Simulation summary

HgGa4Sb4Te [R3m]; HSEsol; net magnetic moment μ: 0.00 μB per atom
AgInAl4Te8 [C2]; r2SCAN; net magnetic moment μ: 0.00 μB per atom
orthorhombic HfSb [#63]; vdW-DF3-opt2; net magnetic moment μ: 0.00 μB per atom
trigonal Mg₂ZnP₂ [#156]; r²SCAN+rVV10; net magnetic moment μ: 0.00 μB per atom
tetragonal Si₂BAs [#122]; r2SCAN; net magnetic moment μ: 0.00 μB per atom
orthorhombic Zr₃ZnB [#63]; r2SCAN; net magnetic moment μ: 0.00 μB per atom
orthorhombic Cd₂GeO₄ (cadmium orthogermanate) [#74]; HSE06; net magnetic moment μ: 0.00 μB per atom
Cs3Bi4 [Immm]; r2SCAN; net magnetic moment μ: 0.00 μB per atom
tetragonal Ti₂ReB₂ [#127]; r2SCAN; net magnetic moment μ: 0.00 μB per atom
monoclinic Sc₂Co₃Si₅ [#15]; r2SCAN (remark: the magnetic order is undecided); net magnetic moment μ: 0.00 μB per atom
monoclinic NaNb₃O₈ (sodium triniobate) [#14]; r2SCAN; net magnetic moment μ: 0.00 μB per atom
orthorhombic Ga₂Se₂S [#44]; rev-vdW-DF2; net magnetic moment μ: 0.00 μB per atom
LaAu3In4 [P4/mmm]; PBEsol; net magnetic moment μ: 0.00 μB per atom
VMoAs2 [Pmc21]; r2SCAN; net magnetic moment μ: 0.00 μB per atom
orthorhombic MgAl₂SiN₄ [#31]; r²SCAN+rVV10; net magnetic moment μ: 0.00 μB per atom
V2PdN [P63/mmc]; r2SCAN; net magnetic moment μ: 0.00 μB per atom
SrBi2 [P21/m]; r²SCAN+rVV10; net magnetic moment μ: 0.00 μB per atom
tetragonal CuHg₂BS₄ [#121]; r²SCAN+rVV10; net magnetic moment μ: 0.00 μB per atom
monoclinic Sb₄O₅Cl₂ [#14]; r²SCAN+rVV10; net magnetic moment μ: 0.00 μB per atom
Cd2OTe [I-42d]; HSE06; net magnetic moment μ: 0.00 μB per atom
tetragonal Ba₂AuScO₄ [#123]; r2SCAN; net magnetic moment μ: 0.00 μB per atom
beta-ferric molybdate; r²SCAN+U+rVV10; net magnetic moment μ: 0.00 μB per atom
tetragonal Hf₂RhAu₃ [#99]; r2SCAN; net magnetic moment μ: 0.00 μB per atom
tetragonal Y₄InSe₃ [#139]; r2SCAN; net magnetic moment μ: 0.00 μB per atom
rhombohedral Ca₃Si₉B₃₆C [#160]; r2SCAN; net magnetic moment μ: 0.00 μB per atom
tetragonal Ca₇Sb₃O₂ [#139]; vdW-DF-cx; net magnetic moment μ: 0.00 μB per atom
AgMg2AlS4 [I-42m]; r²SCAN+rVV10; net magnetic moment μ: 0.00 μB per atom
ZrNiAl-type LaPdSn; r²SCAN+rVV10; net magnetic moment μ: 0.00 μB per atom
ScRu4Ga3 [Im-3m]; r2SCAN (remark: the magnetic order is undecided); net magnetic moment μ: 0.11 μB per atom
monoclinic WMo₂O₆ [#14]; r²SCANh; net magnetic moment μ: 0.00 μB per atom
rhombohedral La₃TbO₆ [#148]; r2SCAN (remark: 4f moments left out); net magnetic moment μ: 0.00 μB per atom
MgPt3 [Pm-3m]; r2SCAN; net magnetic moment μ: 0.00 μB per atom